Calculated properties

| Formula | Space group | System | Theory | Remark | Result |
|---|---|---|---|---|---|
| the gas-phase reaction TiEt4 + H2S → TiEt3(SH) + C2H6 | - | - | transition-state theory on CCSD(T)//PBE0-D3(BJ) | not checked against measurements; the barrier from the reactants' complex may be much higher | log10 of the rate per molecule in s⁻¹ under 100 Pa of the co-reactant (200 °C) -2.0; log10 of the rate per molecule in s⁻¹ under 100 Pa of the co-reactant (300 °C) -1.4 |
| h-BN | P63/mmc | Mg on B's site next to a vacancy of N, at the measured lattice, charge +1, spin 1/2, about Cs symmetry, nucleus: N with 3 B at 1.44 to 1.45 Å, 2.45 Å from the atom with the most spin, mean of 2 alike | HSE06 | - | isotropic ¹⁴N hyperfine coupling a 5.15 MHz; axial ¹⁴N hyperfine coupling b (A∥ = a + 2b) 1.67 MHz; quadrupole coupling eQVzz/h of ¹⁴N 0.28 MHz; field-gradient asymmetry η 0.43; net spin on the atom (in its Voronoi cell) 0.026 electrons; net s spin on the atom (in its PAW sphere) 0.002 electrons |
| In-Ga-Zn oxide (amorphous, 1:4:1 metal atomic ratio) | - | O atom (neighbours Zn at 1.93 Å (which has 5 O), Zn at 1.95 Å (4 O), Ga at 2.05 Å (5 O), In at 2.47 Å (4 O); 3.47 Å from the defect) at an O vacancy (charge 0; the missing O was bonded to 1 In, 1 Ga and 1 Zn; nearest metals Ga at 1.5 Å, In at 1.8 Å, Zn at 2.5 Å, Ga at 3.3 Å and Ga at 3.5 Å) | r2SCAN ΔSCF | not checked against measurements; a learned potential made the glass | core-level O 1s binding-energy shift (relative to its element's mean in the defect-free film) -0.75 eV |
| proton-transfer transition state of the gas-phase ligand exchange In(CH3)3 + CH3C(O)OH → In(CH3C(O)O)(CH3)2 + CH4 | - | on the singlet potential energy surface | ωB97X-D3(BJ) | - | magnitude of the imaginary frequency 1156 cm-1; total Hirshfeld charge on the first reactant's atoms 0.07 e |
| CH3 adsorbed on Si-terminated C54-TiSi2(111) precovered with 3.9 (Cp) per nm² | - | 1.82 nm² cell | r2SCAN+rVV10//rev-vdW-DF2 | the same calculation in rev-vdW-DF2 missed its lab check on clean surfaces; the layer has a lower arrangement that the search missed | adsorption energy (negative if bound) -1.89 eV |
| SiC (silicon carbide) | F-43m | interstitial Li at the C core of the 90° Shockley partial, Burgers vector 1/6⟨112⟩, line along ⟨110⟩, glide plane (111), core structure: glide set, with the double-period reconstruction, one defect per 12.3 Å of line | HSE06 on r2SCAN geometries | the same calculation in r2SCAN missed its lab check in Si | binding energy to the dislocation (positive if they attract, Fermi level 0.55 eV above the valence band) 0.86 eV; binding energy to the dislocation (positive if they attract, Fermi level 2.23 eV above the valence band) 0.86 eV |
| anatase TiO2(001) with a terminal hydroxyl coverage of 4.7 OH/nm² | - | reaction O-H* + SiH2(NEt2)2 → O-SiH2(NEt2)* + HNEt2 (first ligand exchange), 1.28 nm² supercell | rev-vdW-DF2//r2SCAN+rVV10 | r2SCAN+rVV10 missed its lab check on barriers; a barrierless path may exist; a higher saddle may lie on the way; the saddle covers only a later part of the step; the saddle covers only part of the step | reverse barrier (from the adsorbed products) 0.44 eV |
| an O vacancy near the interface of SiO2 on the polar faces of Al0.25Ga0.75N | - | 5.8 Å into the amorphous SiO2 from interface 2, the N face, (000-1), of Al0.25Ga0.75N against SiO2, at a site bonded to 2 Si | HISS | one site in one model; a metastable level in HSE06; a nearby site is lower; a lower state of another sort isn't counted; the same calculation in HSE06 missed its lab check | transition level above valence band of Al0.25Ga0.75N (+1/0) 1.60 eV |
| gaseous GeClI2 | - | name: chlorodiiodogermyl radical | binary-encounter-Bethe (BEB) theory on G0W0 levels//ωB97X-D3(BJ) | not checked against measurements | electron energy at the peak of the ionization cross section 56 eV |
| gas-phase dissociative ionization e⁻ + Y(SMe)3 → Y(SMe)2⁺ + SMe + 2 e⁻ | - | - | CCSD(T)//ωB97X-D3(BJ) | not checked against measurements | thermochemical threshold energy at 0 K 9.70 eV |
| As dangling bond (back-bonded to two Ga and one In) with added Cl near the Al2O3/In0.5Ga0.5As(110) interface | - | 0.6 Å deep in In0.5Ga0.5As, from interface 1 at its top (110) face bordering Al2O3 | r2SCAN | one site in one model; the defect moves or rebonds away from this site; the site was built around H, so may be tight; a lower structure may be missing; the passivant doesn't stay bonded at the defect; its depth differs with its charge; not checked against measurements | binding energy (positive if bound) relative to a free Cl atom (charge -1 before and after) 2.37 eV; binding energy (positive if bound) relative to a free Cl atom (Fermi level at mid-gap of In0.5Ga0.5As) 2.39 eV; binding energy (positive if bound) relative to a free Cl atom (Fermi level at the CBM of In0.5Ga0.5As) 2.49 eV |
| ferroelectric Pca2_1 Hf0.5Zr0.5O2(001) film sandwiched between Hf-terminated HfN(111) electrodes under short-circuit conditions | - | 8 cation planes thick, ordered alloy, rock-salt HfN strained to fit the film, abrupt single-domain model, polarization counted from cubic fluorite, polarized from bottom to top, with one O moved from the film's outermost layer into the electrode at the top interface, one per 79 Å², neutral cell, planes counted from the interface that the polarization points away from | r2SCAN+rVV10 | not checked against measurements; the electrode is strained by up to 5.3%; the film became distorted at an interface | defect-induced band shift relative to the Fermi level in cation plane 1 0.00 eV; defect-induced band shift relative to the Fermi level in cation plane 2 0.00 eV; defect-induced band shift relative to the Fermi level in cation plane 3 0.01 eV; defect-induced band shift relative to the Fermi level in cation plane 4 0.03 eV; defect-induced band shift relative to the Fermi level in cation plane 5 0.05 eV; defect-induced band shift relative to the Fermi level in cation plane 6 0.07 eV |